Calculated properties

[r2SCAN+rVV10] Ag3CdI3 (#12): shear modulus = 3 GPa, tensile modulus = 9 GPa
[r²SCAN] Hf3PtN (#63): shear modulus = 100 GPa, tensile modulus = 257 GPa